DFT results

We ran GFN1-xTB (tight binding) on Ga3Al2NP4 in C2 and found that its VRH shear modulus G is 40.19 GPa, its Young's modulus E in the Hill approximation is 101.7 GPa, its highest phonon frequency at q = 0 for the cell used in the calculation is 442.4 cm⁻¹, its energy of mixing ΔE_mix (reference states: Al5NP4 and Ga5NP4, both in space group I-4) is -56.85 meV atom⁻¹, its ν (Hill average) is 0.265 and its theoretical Vickers hardness (H_v, empirical model) is 6.069 GPa.
We ran MACE-MPA-0 (machine-learned potential) on V4In2CN in P-3m1 and found that its VRH shear modulus G is 62.96 GPa, its Young's modulus E in the Hill approximation is 164.1 GPa, its elastic tensor component C11 is 238.7 GPa, its elastic tensor component C12 is 90.56 GPa, its elastic tensor component C13 is 82.31 GPa and its elastic tensor component C33 is 265.3 GPa.
We ran PET-OMat-S (machine-learned potential) on Ba2Sr2Ga12AlIn3 in I4mm and found that its VRH shear modulus G is 14.98 GPa, its Young's modulus E in the Hill approximation is 40.29 GPa, its highest phonon frequency at q = 0 for the cell used in the calculation is 303.4 cm⁻¹, its energy of mixing ΔE_mix (reference states: BaSrGa6Al2 and BaSrGa6In2, both in space group P4mm) is -0.592 meV atom⁻¹, its ν (Hill average) is 0.345 and its v_L (polycrystal) is 3.339 km s⁻¹.
When AlSiO3 in P-31m is calculated with SevenNet-l3i5 (machine-learned potential), the VRH shear modulus G is 70.60 GPa, the Young's modulus E in the Hill approximation is 177.1 GPa, the elastic tensor component C11 is 328.6 GPa, the elastic tensor component C12 is 96.65 GPa, the elastic tensor component C13 is 49.41 GPa and the elastic tensor component C33 is 140.3 GPa.
We ran GFN1-xTB (tight binding) on ordered In0.6Ga0.4N in R3m and found that its VRH shear modulus G is 36.40 GPa, its Young's modulus E in the Hill approximation is 95.44 GPa, its elastic tensor component C11 is 133.9 GPa, its elastic tensor component C12 is 58.42 GPa, its elastic tensor component C13 is 55.79 GPa and its elastic tensor component C33 is 150.6 GPa.
We ran MACE-MPA-0 (machine-learned potential) on Sn4PdNiRu2Ta4 in I-4 and found that its VRH shear modulus G is 52.23 GPa, its Young's modulus E in the Hill approximation is 142.8 GPa, its highest phonon frequency at q = 0 for the cell used in the calculation is 227.7 cm⁻¹, its energy of mixing ΔE_mix (reference states: Ta2RuNiSn2 and Ta2RuPdSn2, both in space group I-42d) is 3.435 meV atom⁻¹, its ν (Hill average) is 0.367 and its v_L (polycrystal) is 4.714 km s⁻¹.
We ran PET-OMAD-S (machine-learned potential) on Cd4Zn2S5Se in P1 and found that its VRH shear modulus G is 21.29 GPa, its Young's modulus E in the Hill approximation is 57.40 GPa, its highest phonon frequency at q = 0 for the cell used in the calculation is 303.4 cm⁻¹, its energy of mixing ΔE_mix (reference states: Zn6S5Se and Cd6S5Se, both in space group C222) is 5.965 meV atom⁻¹, its ν (Hill average) is 0.348 and its v_L (polycrystal) is 4.326 km s⁻¹.
Experimentally, PbSiO3 (amorphous) has a Young's modulus of 44.08 GPa. When PbSiO3 in Pm-3m is calculated with DFT (r2SCAN), the VRH shear modulus G is 132.6 GPa, the Young's modulus E in the Hill approximation is 333.2 GPa, the elastic tensor component C11 is 309.2 GPa, the elastic tensor component C12 is 187.4 GPa, the elastic tensor component C44 is 221.7 GPa and the ν (Hill average) is 0.256.
When ordered AlAs0.4Sb0.6 in Cm is calculated with PET-OMat-S (machine-learned potential), the VRH shear modulus G is 32.12 GPa, the Young's modulus E in the Hill approximation is 80.68 GPa, the ν (Hill average) is 0.256, the theoretical Vickers hardness (H_v, empirical model) is 4.851 GPa, the v_L (polycrystal) is 4.982 km s⁻¹ and the transverse sound velocity v_t of the polycrystalline aggregate is 2.854 km s⁻¹.
We ran DFT (r2SCAN) on ordered CuInSe1.5S0.5 in C2 and found that its VRH shear modulus G is 24.41 GPa, its Young's modulus E in the Hill approximation is 64.99 GPa, its energy of mixing ΔE_mix (reference states: CuInSe2 and CuInS2, both in space group I-42d) is 1.870 meV atom⁻¹, its ν (Hill average) is 0.331, its v_L (polycrystal) is 4.198 km s⁻¹ and its transverse sound velocity v_t of the polycrystalline aggregate is 2.110 km s⁻¹.
When Be3Se2S in C2/m is calculated with PET-OMat-S+D3(BJ) (machine-learned potential), the VRH shear modulus G is 24.57 GPa, the Young's modulus E in the Hill approximation is 60.68 GPa, the highest phonon frequency at q = 0 for the cell used in the calculation is 602.8 cm⁻¹, the energy of mixing ΔE_mix (reference states: BeSe and BeS, both in space group P-3m1) is 2.600 meV atom⁻¹ and the ν (Hill average) is 0.235.
When MgFr2SeS in Ima2 is calculated with PET-MAD-S 1.6 (machine-learned potential), the VRH shear modulus G is 5.93 GPa, the Young's modulus E in the Hill approximation is 16.33 GPa, the highest phonon frequency at q = 0 for the cell used in the calculation is 357.4 cm⁻¹, the energy of mixing ΔE_mix (reference states: Fr2MgS2 and Fr2MgSe2, both in space group Ibam) is 1.417 meV atom⁻¹, the ν (Hill average) is 0.378 and the v_L (polycrystal) is 2.387 km s⁻¹.
When AlPtMnTi in F-43m is calculated with DFT (PBEsol), the VRH shear modulus G is 109.2 GPa, the Young's modulus E in the Hill approximation is 279.3 GPa, the elastic tensor component C11 is 354.0 GPa, the elastic tensor component C12 is 138.9 GPa and the elastic tensor component C44 is 110.3 GPa.
When MgCd2Sn2Se5 in R3m is calculated with MACE-MPA-0 (machine-learned potential), the VRH shear modulus G is 21.45 GPa, the Young's modulus E in the Hill approximation is 56.68 GPa, the elastic tensor component C11 is 77.47 GPa, the elastic tensor component C12 is 37.98 GPa, the elastic tensor component C13 is 40.40 GPa and the elastic tensor component C33 is 84.12 GPa.
We ran DFT (PBEsol) on ordered Rb0.5Na0.5HgBr3 in R-3 and found that its VRH shear modulus G is 4.65 GPa, its Young's modulus E in the Hill approximation is 12.27 GPa, its elastic tensor component C11 is 22.10 GPa, its elastic tensor component C12 is 11.27 GPa and its elastic tensor component C13 is 5.29 GPa.
We ran DFT (PBEsol) on AlLuMgO4 in R3m and found that its VRH shear modulus G is 73.60 GPa, its Young's modulus E in the Hill approximation is 191.8 GPa, its elastic tensor component C11 is 252.0 GPa, its elastic tensor component C12 is 116.3 GPa and its elastic tensor component C13 is 116.0 GPa.